* Hf₂Ag (101) surface [I4/mcm, tetragonal]: r²SCAN+rVV10 surface energy 1.87 J m⁻²
* ZnBe3Te4 [P-43m], (310) surface: r²SCAN+rVV10 (remark: perhaps lowered by a distortion) surface energy 0.75 J m⁻²